DFT results

| Formula | Space group | Theory | Remark | ΔEf [eV/atom] |
|---|---|---|---|---|
| AlBP2 | P3m1 | MS2 | doubtful: it includes the strain energy of another functional's geometry | -0.31 |
| ordered InGa0.5Al0.5Se3 | P-6m2 | PBEsol+D3(BJ)-ATM | - | -0.44 |
| TaHfSi2 | Pmmn | PET-OMAD-S (machine-learned potential) | - | -0.43 |
| lanthanum scandium aluminum oxide (LaScAl2O6) | R32 | SevenNet-l3i5+D3(BJ) (machine-learned potential) | - | -3.30 |
| EuGeP2 | P3m1 | PBEsol | - | -0.23 |
| barium chromium oxide (Ba3CrO5) | I4/mcm | PBE+U | - | -2.80 |
| ZrGeO4 | P-42_1m | SevenNet-l3i5 (machine-learned potential) | - | -2.37 |
| Hf2N2S | P6_3/mmc | RPBE | - | -1.81 |